First-principles data

a (110)-oriented cubic Sc₂ZrAg surface in Fm3̄m, No. 225 was studied in r2SCAN, where its work function equals 3.6 eV.
Within LDA, a (102)-oriented tetragonal CuAgAu₂ surface in P4/mmm, No. 123 is found to have a work function of 5.3 eV.
a (112)-oriented tetragonal AcSi₂ surface in I4₁/amd, No. 141 was studied in r2SCAN, where its work function equals 3.4 eV.
a (021)-oriented orthorhombic Zr₂Ta₃Ge₄ surface in Pnma, No. 62 was studied in r2SCAN, where its work function equals 4.2 eV.
Within r2SCAN, a (101̄0)-oriented hexagonal Mg₂SbN surface in P6₃/mmc, No. 194 is found to have a work function of 3.9 eV.
a (110)-oriented CsCl-type ScAu surface was studied in r2SCAN, where its work function equals 3.7 eV.
a (210)-oriented TiNiSi-type NbOsSi surface was studied in r2SCAN, where its work function equals 4.7 eV.
Within r2SCAN, the (10-13) surface of Li2Ni3Zn4 in P-3m1 (no spin) is found to have a work function of 4.2 eV.
a (112̄0)-oriented trigonal NiCuSb₂ surface in P3̄m1, No. 164 (treated as non-magnetic) was studied in r2SCAN, where its work function equals 4.6 eV.
Within r2SCAN+rVV10, a (311)-oriented monoclinic Ti₄C₃ surface in C2/m, No. 12 is found to have a work function of 3.6 eV.
The (130) surface of LaPd3Pt2 in Cmmm was studied in r2SCAN, where its work function equals 4.3 eV.
The (40-41) surface of In15SnO24 in R-3 was studied in r2SCAN, where its work function equals 4.7 eV.
Within r2SCAN+rVV10, a (210)-oriented orthorhombic ThNbGe₂ surface in Pnma, No. 62 is found to have a work function of 3.8 eV.
Within r2SCAN, a (132)-oriented orthorhombic Rh₆AgGa₅ surface in Cmmm, No. 65 is found to have a work function of 4.7 eV.
Within r2SCAN, a (130)-oriented orthorhombic V₃CP surface in Cmcm, No. 63 is found to have a work function of 4.3 eV.
Within r2SCAN+rVV10, a (310)-oriented Cr3Si-type Nb₃Rh surface is found to have a work function of 4.1 eV.
Within r2SCAN, a (112)-oriented orthorhombic Sr₃Pd₄As₄ surface in Pmmm, No. 47 is found to have a work function of 3.7 eV.
Within r2SCAN, the (105) surface of Mn3Co4Al in I4/mmm is found to have a work function of 4.0 eV.
Within RPBE, a (112̄0)-oriented rhombohedral ZnPbBiAs surface in R3m, No. 160 is found to have a work function of 4.1 eV.
a (221)-oriented cubic TmIr surface in Pm3̄m, No. 221 was studied in r2SCAN, where its work function equals 3.4 eV.
a (001)-oriented monoclinic KAg₂Te₂ surface in P2₁/m, No. 11 was studied in r2SCAN+rVV10, where its work function equals 4.8 eV.
Within r2SCAN, a (210)-oriented cubic Ho₃AlN surface in Pm3̄m, No. 221 is found to have a work function of 3.2 eV.
a (202̄1)-oriented hexagonal BaPt₃Au₂ surface in P6/mmm, No. 191 was studied in r2SCAN, where its work function equals 4.1 eV.
Within r2SCAN, a (110)-oriented cubic Co₂NbGa surface in Fm3̄m, No. 225 is found to have a work function of 4.4 eV.
Within r2SCAN, a (112)-oriented tetragonal ScPd₅Sn surface in P4/mmm, No. 123 is found to have a work function of 4.6 eV.
Within r2SCAN, a (311)-oriented tetragonal Sc₂Ir₅ZnB₂ surface in P4/mbm, No. 127 is found to have a work function of 4.6 eV.
a (110)-oriented orthorhombic Hf₂AlSi₂ surface in Immm, No. 71 was studied in r2SCAN, where its work function equals 4.3 eV.
Within r2SCAN, the (010) surface of Sr2Ni9Sb in Cmmm is found to have a work function of 2.8 eV.
Within r2SCAN+rVV10, a (110)-oriented cubic TiMoRe₂ surface in Fm3̄m, No. 225 is found to have a work function of 4.8 eV.
Within LDA, a (100)-oriented monoclinic ScHf₅N₄ surface in C2/m, No. 12 is found to have a work function of 3.7 eV.
Within r2SCAN, the (20-1) surface of Rh2Ga5 in C2/c is found to have a work function of 4.5 eV.
Within PBEsol, a (011)-oriented orthorhombic Ir₃Sn₄ surface in Pnma, No. 62 is found to have a work function of 4.4 eV.